Calculated properties

Calculations on the gas-phase oxidative addition RhCp(CO) + HBr → RhHCpBr(CO) with ωB97X-D3(BJ) yield a separation in the product of the bromine and hydrogen atoms whose bond was cleaved of 2.74 angstrom, a MBO of the broken Br–H bond in the product of 0.00, a Rh-Br distance in the product (new bond) of 2.45 angstrom, a Rh-Br Mayer BO (bond formed, product) of 0.86, a Rh-H distance in the product (new bond) of 1.54 angstrom and a Rh-H Mayer BO (bond formed, product) of 0.85.
With ωB97X-D3(BJ), we obtain for the gas-phase oxidative addition Rh(C2H4)Cp + HBr → RhH(C2H4)CpBr a separation in the product of the bromine and hydrogen atoms whose bond was cleaved of 2.66 angstrom, a MBO of the broken Br–H bond in the product of 0.02, a Rh-Br distance in the product (new bond) of 2.45 angstrom, a Rh-Br Mayer BO (bond formed, product) of 0.82, a Rh-H distance in the product (new bond) of 1.53 angstrom and a Rh-H Mayer BO (bond formed, product) of 0.81.
Calculations on the reactant complex for gas-phase oxidative addition of HBr to PtCl2(CO) to give PtHBrCl2(CO) (singlet state) with ωB97X-D3(BJ) yield a Br-H internuclear distance for the bond broken in going from reactants to products of 1.44 angstrom, a Mayer bond order of the Br–H bond broken in the reaction of 0.92, a Pt–Br separation for the bond created by the reaction of 2.50 angstrom, a platinum-bromine bond order from Mayer analysis for the bond that the reaction forms of 0.46, a Pt–H separation for the bond created by the reaction of 2.93 angstrom and a platinum-hydrogen bond order from Mayer analysis for the bond that the reaction forms of 0.00.